DFT results

compound & symmetry & case & functional & ionization energy [eV] & lab value \\
\hline
(010) orthorhombic Cd$_3$ZnS$_2$Se$_2$ surface & Amm2 & film 15.8 angstroms in thickness & HSE06 & 5.50 & - \\
(010) orthorhombic SrLaAuSTe$_2$ surface & Cmcm & film 7.2 angstroms in thickness & HISS+SOC & 4.59 & - \\
orthorhombic Sr$_2$CeO$_4$ (distrontium cerate) & Pbam & (100)-oriented surface, film 6.1 angstroms in thickness & PBEsol & 4.71 & - \\
(010) triclinic Ba$_2$Se$_3$ surface & P-1 & film 14.7 angstroms in thickness & r2SCAN+SOC & 3.65 & - \\
(100) monoclinic Ge$_2$Si$_3$ surface & C2/c & film thickness: 8.7 Å, termination: H & HSE06 & 5.39 & - \\
RbCl2F & Cm & (010) surface, 9.2 Å film & GAM & 6.23 & - \\
hexagonal Mg$_3$BN$_3$ (magnesium boron nitride) & P6$_3$/m & (0001)-oriented surface, film 8.9 angstroms in thickness & PBEsol & 4.89 & - \\
(100) orthorhombic Al$_3$PAs$_2$ surface & Cmc2$_1$ & film 11.9 angstroms in thickness & r2SCAN & 5.80 & - \\
tetragonal InP (indium phosphide) & P4$_2$/mnm & (100)-oriented surface, film 17.9 angstroms in thickness & r2SCAN & 5.51 & InP (F-43m): ionisation energy 5.65 eV ((100) face, cleaned and annealed surface, UV photoemission) \\
(11-20) CaAl2Si2-type BaMg$_2$As$_2$ surface & P-3m1 & film 13.4 angstroms in thickness & BLYP & 3.80 & - \\
SrHN & Cmcm & (001) surface, 13.6 Å film & LDA & 2.97 & - \\
BaBi2O4 & R-3m & sheet, 3 layers & PBEsol & 4.42 & - \\